DFT results

GGA-PBEsol gives amorphous solid Ru₃₆Si₂₄N₄₀ (melt-quenched) (remark: some light atoms bonded to each other; its elements have begun to separate, so it may depend on the cell's size; not fully relaxed; a learned potential made the glass) a minimum Si–Si pair distance r_min of 2.41 Å, a closest Si···Ru contact of 2.26 Å, a closest Si···N contact of 1.65 Å, a minimum Ru–Ru pair distance r_min of 2.37 Å, a closest Ru···N contact of 1.78 Å and a minimum N–N pair distance r_min of 1.12 Å.